Simulation summary

Within r2SCAN meta-GGA, TiGaGe (No. 63) is found to have a maximum ρλ over the transport axes of 17.0 ×10⁻¹⁶ Ω m². Within r2SCAN meta-GGA, La₅InGe₂ (No. 140) is found to have a maximum ρλ over the transport axes of 54.8 ×10⁻¹⁶ Ω m² and a spin polarization P of the electric current of 11 %. Zr₄Ni₃As₈ (No. 115) was studied in r2SCAN meta-GGA, where its maximum ρλ over the transport axes equals 60.6 ×10⁻¹⁶ Ω m². LaRh₃Si₇ (No. 167) was studied in r2SCAN meta-GGA, where its maximum ρλ over the transport axes equals 164 ×10⁻¹⁶ Ω m². Within r2SCAN meta-GGA, Mg₂IrBi (No. 123) is found to have a maximum ρλ over the transport axes of 16.0 ×10⁻¹⁶ Ω m². Sc₆Co₅Ga (No. 71) was studied in r2SCAN meta-GGA, where its maximum ρλ over the transport axes equals 36.5 ×10⁻¹⁶ Ω m² and its spin polarization P of the electric current equals 78 %. Within r2SCAN meta-GGA, Ce₈CN₃Cl₄ (No. 166) is found to have a maximum ρλ over the transport axes of 56.8 ×10⁻¹⁶ Ω m². Nb₈Ir (No. 69) was studied in r2SCAN meta-GGA, where its maximum ρλ over the transport axes equals 9.17 ×10⁻¹⁶ Ω m².